DFT results

Crystal & Space group & Method & Near-Fermi-level density of states (DOS, window half-width ≈ 0.4 eV) [states/eV per atom] \\
\hline
Ge3 Hf1 S2 Se6 & Pm & BEEF-vdW & 0.241 \\